Within r2SCAN + T-matrix and Boltzmann transport, Y_C in 4H-silicon carbide (4H phase, Y displaced from the quasi-cubic C site into an interstitial-vacancy-like geometry, +3 charge state, 1×10²⁰ defects per cm³, without phonon-electron scattering, isotropic average) (remark: this method missed its lab check on dopants that give free carriers) is found to have a κ_L (300 K, defect mass perturbation only) of 179 W/m-K. Within r2SCAN + T-matrix and Boltzmann transport, Pt_Ga in beta-gallia (#12) (1×10²⁰ defects per cm³ on octahedral gallium sites, each of charge +1, ignoring scattering by free electrons and holes, mean over crystal directions) (remark: this method missed its lab check on dopants that give free carriers; the defect's scattering is probably a little low) is found to have a κ_L (300 K, defect IFC perturbation only) of 17.7 W/m-K.